H-doped Σ9 (114)[1-10] symmetric tilt grain boundary of fcc Ir, A = 1.25 nm² per solute | RPBE (remark: the same calculation in r2SCAN missed its lab check) | segregation energy from an interstitial site in bulk Ir (negative if bound) (most stable site): -0.71 eV